DFT results

| crystal | case | method | mean nearest-neighbor separation [Å] | slab thickness d between the centres of the outermost atoms [Å] | minimum nearest-neighbour distance [Å] |
|---|---|---|---|---|---|
| NiAs-type SnCu | (10-10)-oriented surface, thickness t = 7.1 Å | DFT-LDA | 2.510 | 5.330 | 2.447 |